First-principles data

crystal	symmetry	functional	result
orthorhombic Zr4IrCu	Cmmm, #65	r²SCAN	average Bader volume of Zr 17.2 Å^3; average Bader volume of Ir 26.9 Å^3; average Bader volume of Cu 18.0 Å^3
cubic MnNiRhIn	F-43m, #216	r²SCAN	average Bader volume of Mn 11.4 Å^3; average Bader volume of Ni 13.6 Å^3; average Bader volume of Rh 18.3 Å^3; average Bader volume of In 15.1 Å^3
trigonal CaZn2(BO3)2	P-3, #147	r2SCAN+rVV10	average Bader volume of Ca 11.5 Å^3; average Bader volume of Zn 11.3 Å^3; average Bader volume of B 1.5 Å^3; average Bader volume of O 15.2 Å^3
cubic Cu3Ir4O12	Im-3, #204	r2SCAN+U	average Bader volume of Cu 9.1 Å^3; average Bader volume of Ir 11.7 Å^3; average Bader volume of O 10.6 Å^3
orthorhombic V3Co4B7	Cmcm, #63	r²SCAN	average Bader volume of V 8.4 Å^3; average Bader volume of Co 9.8 Å^3; average Bader volume of B 7.6 Å^3
Sc8RhZn2	C2/m	r²SCAN	average Bader volume of Sc 14.9 Å^3; average Bader volume of Rh 41.1 Å^3; average Bader volume of Zn 35.1 Å^3
cubic LaAu4Sb	F-43m, #216	r²SCAN	average Bader volume of La 20.8 Å^3; average Bader volume of Au 20.7 Å^3; average Bader volume of Sb 27.0 Å^3
monoclinic Pd2Cu2Ag7	C2/m, #12	r²SCAN	average Bader volume of Pd 16.6 Å^3; average Bader volume of Cu 12.6 Å^3; average Bader volume of Ag 17.3 Å^3
monoclinic La4Mg7Sn6	C2/m, #12	r²SCAN	average Bader volume of La 26.1 Å^3; average Bader volume of Mg 8.6 Å^3; average Bader volume of Sn 50.8 Å^3
C12H24INaO6	R-3	r2SCAN+rVV10	average Bader volume of Na 7.9 Å^3; average Bader volume of H 6.7 Å^3; average Bader volume of C 7.4 Å^3; average Bader volume of O 12.9 Å^3; average Bader volume of I 63.6 Å^3
tetragonal CaGe3	I4/mmm, #139	r²SCAN	average Bader volume of Ca 14.1 Å^3; average Bader volume of Ge 23.0 Å^3
orthorhombic Ca2Au2Zn	Immm, #71	r²SCAN	average Bader volume of Ca 14.5 Å^3; average Bader volume of Au 32.1 Å^3; average Bader volume of Zn 21.2 Å^3
monoclinic Y6InSi2Se3	C2/m, #12	r2SCAN+rVV10	average Bader volume of Y 16.4 Å^3; average Bader volume of In 36.9 Å^3; average Bader volume of Si 34.6 Å^3; average Bader volume of Se 32.4 Å^3
rhombohedral MgCoFe4O8	R3m, #160	r2SCAN+U	average Bader volume of Mg 4.4 Å^3; average Bader volume of Co 10.9 Å^3; average Bader volume of Fe 8.0 Å^3; average Bader volume of O 12.7 Å^3
monoclinic Rh2Pd3Pt2	C2/m, #12	r²SCAN	average Bader volume of Rh 14.1 Å^3; average Bader volume of Pd 14.5 Å^3; average Bader volume of Pt 16.1 Å^3
trigonal HfTi3P4	P3m1, #156	r²SCAN	average Bader volume of Hf 12.9 Å^3; average Bader volume of Ti 9.7 Å^3; average Bader volume of P 21.7 Å^3
hexagonal YPd3	P63/mmc, #194	r²SCAN	average Bader volume of Y 13.4 Å^3; average Bader volume of Pd 18.6 Å^3
Ag2SnAsS4	P1	r²SCAN	average Bader volume of Ag 19.3 Å^3; average Bader volume of Sn 19.9 Å^3; average Bader volume of As 17.7 Å^3; average Bader volume of S 23.3 Å^3
monoclinic MoCoSi	P21/m, #11	r²SCAN	average Bader volume of Mo 14.0 Å^3; average Bader volume of Co 11.4 Å^3; average Bader volume of Si 11.9 Å^3
orthorhombic La2IrPtZn4	Amm2, #38	r²SCAN	average Bader volume of La 21.9 Å^3; average Bader volume of Ir 24.1 Å^3; average Bader volume of Pt 24.1 Å^3; average Bader volume of Zn 17.0 Å^3
Ti3TaSe8	R-3m	r2SCAN+rVV10	average Bader volume of Ti 9.6 Å^3; average Bader volume of Ta 13.2 Å^3; average Bader volume of Se 28.8 Å^3
tetragonal RhPt5Zn4	P4/mmm, #123	r²SCAN	average Bader volume of Rh 13.9 Å^3; average Bader volume of Pt 17.7 Å^3; average Bader volume of Zn 10.1 Å^3
tetragonal Zr4RhPd	P4/mmm, #123	r²SCAN	average Bader volume of Zr 17.3 Å^3; average Bader volume of Rh 23.3 Å^3; average Bader volume of Pd 23.3 Å^3
rhombohedral LaMgAu4In2	R-3m, #166	r²SCAN	average Bader volume of La 22.0 Å^3; average Bader volume of Mg 5.7 Å^3; average Bader volume of Au 26.4 Å^3; average Bader volume of In 19.2 Å^3
monoclinic Hf3Zr4P8	C2/m, #12	r²SCAN	average Bader volume of Hf 13.2 Å^3; average Bader volume of Zr 13.3 Å^3; average Bader volume of P 24.4 Å^3
rhombohedral Ca4Ga3	R-3m, #166	r²SCAN	average Bader volume of Ca 16.8 Å^3; average Bader volume of Ga 42.3 Å^3
tetragonal Sr2AgZn4Si3	P-4m2, #115	r²SCAN	average Bader volume of Sr 18.3 Å^3; average Bader volume of Ag 21.7 Å^3; average Bader volume of Zn 16.5 Å^3; average Bader volume of Si 23.2 Å^3
cubic ScTiNiIr	F-43m, #216	r²SCAN	average Bader volume of Sc 9.5 Å^3; average Bader volume of Ti 10.0 Å^3; average Bader volume of Ni 15.9 Å^3; average Bader volume of Ir 25.4 Å^3
tetragonal LiAg3Br4	I-42m, #121	r2SCAN+rVV10	average Bader volume of Li 3.8 Å^3; average Bader volume of Ag 24.8 Å^3; average Bader volume of Br 36.8 Å^3
tetragonal NdNi2Sb2	P4/nmm, #129	r²SCAN	average Bader volume of Nd 20.4 Å^3; average Bader volume of Ni 15.2 Å^3; average Bader volume of Sb 24.0 Å^3
Cs2LiInBi2	Ibam	r2SCAN+rVV10	average Bader volume of Cs 42.7 Å^3; average Bader volume of Li 4.6 Å^3; average Bader volume of In 26.7 Å^3; average Bader volume of Bi 55.7 Å^3
Y4COS2	P2/m	r²SCAN	average Bader volume of Y 14.6 Å^3; average Bader volume of C 20.1 Å^3; average Bader volume of O 15.4 Å^3; average Bader volume of S 25.5 Å^3